AgScS₂ (silver scandium sulfide) (space group No. 5) by DFT-r2SCAN => formation energy -1.43 eV atom⁻¹
Mo₂S (molybdenum sulfide) (space group No. 129) by r2SCAN+rVV10 => formation energy -0.25 eV atom⁻¹
LiI (space group P63mc) by DFT-r2SCAN => formation energy -1.39 eV atom⁻¹; vs experimental value: LiI (NaCl type, Fm-3m): formation enthalpy = -64.6 kcal/mol (298 K)
CsPbBiS3 (space group P3m1) by r2SCAN+rVV10 => formation energy -0.84 eV atom⁻¹
H₄Si₅ (space group No. 74) by r2SCAN+rVV10 => formation energy 0.04 eV atom⁻¹
RbNaZn3O4 (space group Cm) by DFT-r2SCAN => formation energy -1.57 eV atom⁻¹
LaAlSi (space group P63/mmc) by DFT-r2SCAN => formation energy -0.72 eV atom⁻¹
monoclinic NbTe₂ by r2SCAN+rVV10 => formation energy -0.55 eV atom⁻¹